low-density amorphous structure of InGaZnO4 at 5.53 grams per cubic centimetre, O atom (bonded to 2 In, 1 Ga and 1 Zn; 3.92 Å from the defect) at an O vacancy (charge 0; the missing O was bonded to 2 In and 1 Ga; nearest metals Ga at 1.8 Å, In at 1.8 Å, In at 2.7 Å, Ga at 2.9 Å and Zn at 3.3 Å) / DFT-r2SCAN (remark: not checked against measurements; a learned potential made the glass; with the core hole its sign may differ) / initial-state O 1s binding-energy shift (relative to its element's mean in the defect-free film) 0.35 eV / initial-state O 1s binding-energy shift (relative to the same atom without the defect) -0.07 eV